Simulation summary

zinc-blende GeSi, Zn$_{\mathrm{i}}$ defect | DD-RSH-CAM (remark: a lower state may be missing; this method missed its lab check) | transition level above valence band (+1/0): 0.53 eV | transition level below conduction band (+1/0): 0.47 eV
wurtzite zinc monoxide, Ar$_{\mathrm{i}}$ defect | HSE06 (remark: a lower state may be missing; the carriers may be the host's own; the host's gap may be too narrow; this method missed its lab check) | transition level above valence band (+1/0): 0.64 eV | transition level below conduction band (+1/0): 1.91 eV
InAl$_7$N$_8$ (space group Cm), Na$_{\mathrm{Al}}$ defect, chemically ordered alloy, 2a site, 4 N neighbors, mean bond length 1.91 Å | DD-RSH-CAM | transition level above valence band (-1/-2): 2.33 eV | transition level below conduction band (-1/-2): 2.89 eV
antimony adatom on a free-standing trigonal-prismatic (2H) WSe$_2$ monolayer | dielectric-dependent range-separated hybrid r2SCAN (remark: such values missed their lab check) | transition level above valence band (+1/0): 0.45 eV | transition level below conduction band (+1/0): 2.12 eV | transition level relative to the vacuum level (+1/0): -5.31 eV | transition level above valence band (0/-1): 2.48 eV | transition level below conduction band (0/-1): 0.10 eV | transition level relative to the vacuum level (0/-1): -3.29 eV